Crystal & Symmetry & System & Theory & Remark & Isotropic ²⁹Si hyperfine coupling a [MHz] & Axial ²⁹Si hyperfine coupling b (A∥ = a + 2b) [MHz] \\
\hline
diamond cubic Si & Fd-3m & B on Si's site next to interstitial Fe, charge 0, spin 3/2, about C3v symmetry, nucleus: Si with 4 Si at 2.36 to 2.47 Å and 1 Fe at 2.41 Å, 2.41 Å from the atom with the most spin, mean of 3 alike & r2SCAN on HSE06 geometries & the isotropic part lacks core polarization & -8.03 & -2.16 \\